Calculated properties

Calculations on orthorhombic Al2Pt3Rh3 (space group Pmmm) with GGA-PBEsol yield a Debye temperature (elastic) of 390.0 K.
With r²SCAN, we obtain for monoclinic La4SbScSe2 (space group P2/m) (using the La4BiSbSe2 cell parameters) a Debye temperature (elastic) of 140.5 K.
Calculations on orthorhombic Pt5Si3 (space group Pbam) with r²SCAN yield a Debye temperature (elastic) of 209.8 K.
Calculations on orthorhombic Rb4Sb4TiZr (space group I222) with r²SCAN yield a Debye temperature (elastic) of 124.7 K.
Calculations on cubic AlFeRuZr (space group F-43m) with GGA-PBEsol yield a Debye temperature (elastic) of 454.6 K.
Calculations on tetragonal BaIn2O4 (space group I4/mmm) with PBEsol+D3(BJ) yield a Debye temperature (elastic) of 357.1 K.
Calculations on orthorhombic OSe2SiSr (space group P212121) with r²SCAN yield a Debye temperature (elastic) of 264.2 K.
Calculations on rhombohedral Al3BiGaP3 (space group R3m) with HSE06 yield a Debye temperature (elastic) of 379.9 K.
Calculations on rhombohedral O6SiSnZn2 (space group R3) with GGA-PBEsol yield a Debye temperature (elastic) of 623.6 K.
With r²SCAN, we obtain for trigonal AlIn3NSb3 (space group P3m1) a Debye temperature (elastic) of 178.8 K.
Calculations on KCN (space group Pmmn) with r²SCAN yield a Debye temperature (elastic) of 233.5 K. In the lab, KCN (NaCl structure, Fm-3m) shows a Debye temperature of 123 K (from elastic constants, from measured elastic constants).
Calculations on monoclinic InPd (space group C2/m) with MACE-MPA-0 (machine-learned potential) yield a Debye temperature (elastic) of 246.5 K.
With MACE-MPA-0 (machine-learned potential), we obtain for tetragonal In3Sc5 (space group I4/mmm) a Debye temperature (elastic) of 307.8 K.
With GGA-PBEsol, we obtain for monoclinic AuF6GaNa2 (space group C2/m) a Debye temperature (elastic) of 237.7 K.
Calculations on monoclinic Au2CdLaZn2 (space group C2/m) (using the MgLaAu2Zn2 cell parameters) with r²SCAN yield a Debye temperature (elastic) of 197.3 K.
Calculations on tetragonal Al4C2SSe (space group I-4) with SOGGA yield a Debye temperature (elastic) of 582.4 K.
Calculations on trigonal Be3SeTe5Zn3 (space group P3m1) with GGA-PBEsol yield a Debye temperature (elastic) of 273.4 K.
Calculations on In6AlGaAs8 (space group Amm2) with MACE-MPA-0 (machine-learned potential) yield a Debye temperature (elastic) of 234.8 K.
With GGA-PBEsol, we obtain for monoclinic CoMoRh (space group P21/m) a Debye temperature (elastic) of 491.4 K.
Calculations on tetragonal F2OTa (space group P4/mmm) with r²SCAN yield a Debye temperature (elastic) of 368.8 K.
Calculations on hexagonal Ag2Nb (space group P6/mmm) (using the NbCu2 cell parameters) with GGA-PBEsol yield a Debye temperature (elastic) of 489.9 K.
With r²SCAN, we obtain for tetragonal Au2SrZn2 (space group P4/nmm) (remark: doubtful) a Debye temperature (elastic) of 147.4 K.
Calculations on orthorhombic Ca3NP2Y (space group Immm) with r²SCAN yield a Debye temperature (elastic) of 484.5 K.
With GGA-PBEsol, we obtain for BaSrAl4O8 (space group P-31m) a Debye temperature (elastic) of 491.1 K.
With GGA-PBEsol, we obtain for tetragonal CrMnV2 (space group P4/mmm) a Debye temperature (elastic) of 566.0 K.
Calculations on monoclinic As2Ga2Se3Te3 (space group P2/m) with r2SCAN+D3(BJ) yield a Debye temperature (elastic) of 212.0 K.
Calculations on orthorhombic Al5AuMoW (space group Pmm2) with GGA-PBEsol yield a Debye temperature (elastic) of 452.9 K.
Calculations on BaC2 (space group C2/c) with GGA-PBEsol yield a Debye temperature (elastic) of 174.6 K.
Calculations on orthorhombic AlAs5B4 (space group Imm2) with MACE-MPA-0 (machine-learned potential) yield a Debye temperature (elastic) of 463.6 K.
With HSE06, we obtain for orthorhombic AsW (space group Pnma) (using the WP cell parameters) a Debye temperature (elastic) of 430.8 K.
With r²SCAN, we obtain for orthorhombic HfO4Zr (space group Cmmm) a Debye temperature (elastic) of 541.7 K.
With r²SCAN, we obtain for tetragonal ReTa2 (space group I4/mmm) (using the Ta2Cr cell parameters) a Debye temperature (elastic) of 378.7 K.